DFT results

compound & system & method & remark & Si-Si bond length (min) [Å] & upper end of the Si–Si bond-length range [Å] & length of the Si–Si bond to the adsorbate [Å] \\
\hline
clean Si(100)-p(2×2) with buckled dimers & surface Si atom (bonded to 3 Si, and to Si of the adsorbate; 0.3 Å below the adsorbate-free surface's top heavy atom) beside reacted SiCl4 (split into Cl3Si (on Si) and Cl (on Si)), adsorption density 0.85 nm⁻² & r²SCAN+rVV10 & other products may be lower & 2.35 & 2.41 & 2.32 \\